First-principles data

[DFT-PBEsol] ScZrCu₂Si₄ [#99]: density of electronic states g(E) within roughly 0.4 eV on either side of the Fermi level = 0.446 states/eV per atom
[WC] ordered Hf₀.₂₅Ti₀.₇₅Si₀.₅Ge₀.₅ [#6] (remark: doubtful: the average over energy may be far from the value at the Fermi level itself, and can even change the other way): density of electronic states g(E) within roughly 0.4 eV on either side of the Fermi level = 0.473 states/eV per atom
[DFT-PBEsol] Co₂NiSi₆ [#12], point defect Vac_Ni⁰, supercell of 36 atoms: density of electronic states g(E) within roughly 0.4 eV on either side of the Fermi level = 0.273 states/eV per atom
[DFT (r2SCAN)] MnCo7 [R-3m]: density of electronic states g(E) within roughly 0.4 eV on either side of the Fermi level = 0.817 states/eV per atom, degree of spin polarisation around E_F = -63.46 %, highest spin magnetic moment among all atomic sites = 3.167 Bohr magnetons
[GFN1-xTB (tight binding)] Pt3SSe5 [P3m1], Cl substituting for Se (site 4 of 5), 20% Cl: density of electronic states g(E) within roughly 0.4 eV on either side of the Fermi level = 0.532 states/eV per atom
[DFT-PBE] TiNb₅C₃N₃ [#8], point defect O_C (site 2 of 3), with 11.1% oxygen: density of electronic states g(E) within roughly 0.4 eV on either side of the Fermi level = 0.430 states/eV per atom
[TPSS] SnCdSe2 [P4/mmm], Al substituting for Cd, 1 in 8: density of electronic states g(E) within roughly 0.4 eV on either side of the Fermi level = 0.177 states/eV per atom
[DFT-PBEsol] CSi₃ [#115]: density of electronic states g(E) within roughly 0.4 eV on either side of the Fermi level = 0.140 states/eV per atom
[PBE+D3(BJ)] MgLaTl [#189]: density of electronic states g(E) within roughly 0.4 eV on either side of the Fermi level = 0.505 states/eV per atom
[rev-vdW-DF2] GaAs [#164], point defect Vac_As⁰, supercell of 36 atoms: density of electronic states g(E) within roughly 0.4 eV on either side of the Fermi level = 0.443 states/eV per atom
[DFT-PBEsol] TiTaC₂ [#166], point defect S_C, with 25% sulfur: density of electronic states g(E) within roughly 0.4 eV on either side of the Fermi level = 0.556 states/eV per atom
[DFT-PBE] NaHg [#63], point defect Cd_Na (14-fold site), with 12.5% cadmium: density of electronic states g(E) within roughly 0.4 eV on either side of the Fermi level = 0.384 states/eV per atom
[MS2] HfTaC₂ [#166], point defect W_Ta, with 25% tungsten: density of electronic states g(E) within roughly 0.4 eV on either side of the Fermi level = 0.282 states/eV per atom
[DFT-PBEsol] ordered MoSi₀.₅Ge₁.₅ [#26]: density of electronic states g(E) within roughly 0.4 eV on either side of the Fermi level = 0.133 states/eV per atom
[DFT-PBE] ordered Hf₀.₁₂₅Zr₀.₁₂₅Ti₀.₇₅N [#10]: density of electronic states g(E) within roughly 0.4 eV on either side of the Fermi level = 0.406 states/eV per atom, mixing enthalpy with respect to R3̄m ZrTi₃N₄ and R3̄m HfTi₃N₄ = 0.241 meV/atom
[SCAN] Ta6C2N [P312]: density of electronic states g(E) within roughly 0.4 eV on either side of the Fermi level = 0.313 states/eV per atom
[DFT-PBEsol] ordered Al₀.₇₅In₀.₂₅ [#166], -1.5% biaxial strain in the (111) plane: density of electronic states g(E) within roughly 0.4 eV on either side of the Fermi level = 0.446 states/eV per atom
[DFT-PBE] TaNbC [#8], point defect P_C (site 2 of 2), with 16.7% phosphorus: density of electronic states g(E) within roughly 0.4 eV on either side of the Fermi level = 0.407 states/eV per atom
[DFT-PBE] Ti3Co3SiGe2 [P-6]: density of electronic states g(E) within roughly 0.4 eV on either side of the Fermi level = 0.767 states/eV per atom, degree of spin polarisation around E_F = 3.09 %, highest spin magnetic moment among all atomic sites = 0.177 Bohr magnetons
[DFT-PBEsol] MgLaGa [#157], point defect Mg_La⁰, supercell of 27 atoms: density of electronic states g(E) within roughly 0.4 eV on either side of the Fermi level = 0.510 states/eV per atom
[PBEsol+SOC] LiAg₃ [#139]: density of electronic states g(E) within roughly 0.4 eV on either side of the Fermi level = 0.278 states/eV per atom
[DFT-PBE] Nb₂Cr₂CN [#99], point defect Ti_Cr (next to 1 C), on 1 of 8 sublattice sites: density of electronic states g(E) within roughly 0.4 eV on either side of the Fermi level = 0.491 states/eV per atom
[vdW-DF-cx] ordered Sn₀.₅Ge₀.₅ [#186]: density of electronic states g(E) within roughly 0.4 eV on either side of the Fermi level = 0.057 states/eV per atom
[DFT (LDA)] covellite CuS [P63/mmc], neutral S vacancy (5-fold site), 36-atom cell: density of electronic states g(E) within roughly 0.4 eV on either side of the Fermi level = 0.378 states/eV per atom
[DFT-PBEsol] IrPtPd₂Si₄ [#6]: density of electronic states g(E) within roughly 0.4 eV on either side of the Fermi level = 0.230 states/eV per atom
[DFT (LDA)] IrPtO4 [P-3m1], under -1.6% of biaxial strain in the (0001) plane: density of electronic states g(E) within roughly 0.4 eV on either side of the Fermi level = 0.365 states/eV per atom
[DFT (r2SCAN)] TaMoC₂ [#187], point defect Ta_Mo⁰, supercell of 36 atoms: density of electronic states g(E) within roughly 0.4 eV on either side of the Fermi level = 0.538 states/eV per atom
[DFT (r2SCAN)] Co3S4 [Fd-3m]: density of electronic states g(E) within roughly 0.4 eV on either side of the Fermi level = 0.675 states/eV per atom
[vdW-DF2] Ti2CN [C2/m]: density of electronic states g(E) within roughly 0.4 eV on either side of the Fermi level = 0.322 states/eV per atom
[DFT (LDA)] ZrCl₃ [#193] (remark: doubtful): density of electronic states g(E) within roughly 0.4 eV on either side of the Fermi level = 0.287 states/eV per atom
[r²SCAN+rVV10] TaW₂MoS₈ [#25]: density of electronic states g(E) within roughly 0.4 eV on either side of the Fermi level = 0.199 states/eV per atom
[DFT-PBEsol] HfZr₄Ti₂N₇ [#8], point defect C_N (next to 1 Hf, 2 Ti and 3 Zr), with 7.14% carbon: density of electronic states g(E) within roughly 0.4 eV on either side of the Fermi level = 0.345 states/eV per atom